- Mn3As in Cmcm, temperature: 600: PET-OMat, anharmonic (SCPH), on a structure that the potential relaxed and DFT didn't lowest static frequency in the superlattice at 600 K by SCPH in a learned potential 17 cm⁻¹, static frequency of the softest mode that doubles the cell at 600 K by SCPH in a learned potential 25 cm⁻¹, static frequency of the lowest optical mode at Γ at 600 K by SCPH in a learned potential 86 cm⁻¹, anharmonicity σ, with zero-point motion, at 600 K by SCPH in a learned potential 0.34, volume at 600 K by SCPH in a learned potential 13.38 Å³ per atom, vibrational free energy at 600 K by SCPH in a learned potential -126.5 meV per atom